DFT results

fluorite-type RhH2 by r2SCAN -> B0 204 GPa
Ac1 H2 (space group Fm-3m) by r2SCAN -> B0 57 GPa